DFT results

Ta5Mo2 (P-1) was studied in r2SCAN, where its formation energy equals -0.07 eV/atom.
InNi2RuSc4 (R-3m) was studied in r2SCAN, where its formation energy equals -0.49 eV/atom.
Ga2MgPd2 (C2/c) was studied in r2SCAN, where its formation energy equals -0.59 eV/atom.
Within r2SCAN+U, MnCr2NbO8 (Cmmm) is found to have a formation energy of -2.32 eV/atom.